We ran MACE-MPA-0 (machine-learned potential) on neutral niobium on the zirconium site in ZrNbB2 [Amm2, No. 38] (28-atom supercell, referenced to the pure elements) and found that its defect formation enthalpy ΔHf is -0.2 eV.
We ran HSE06 on neutral tellurium on the cadmium site (site 2 of 6) in Cd6S2SeTe3 [P3m1, No. 156] (36-atom supercell, referenced to the pure elements) and found that its defect formation enthalpy ΔHf is 3.0 eV.